The point defect Agᵢ in zinc-blende boron nitride was studied in DD-RSH-CAM (remark: the guest may have taken a host atom's site), where its nearest-neighbor Ag-N distance (charge state +1) equals 1.93 Å, its nearest-neighbor Ag-N distance (charge state -1) equals 1.92 Å and its nearest-neighbor Ag-N distance (charge state -3) equals 1.91 Å.